We ran r2SCAN+D3(BJ) on Ag-site Rh (Rh(Ag)) in chalcopyrite AIS (I-42d, #122) (substitution level 1/8) and found that its substitution energy is 1.43 eV.
We ran PBEsol on Nb-site Zr (Zr(Nb)) (site 1 of 3) in TiNb7 (I4/mmm, #139) (substitution level 1/28) and found that its density of states within about 0.4 eV of the Fermi level is 1.498 states/eV per atom.
When PbSnTe2 (P4/mmm, #123) is calculated with PBEsol, the volume is 32.2 Å³/atom.
We ran PBEsol on VWPd (P4/nmm) and found that its density of states within about 0.4 eV of the Fermi level is 0.747 states/eV per atom.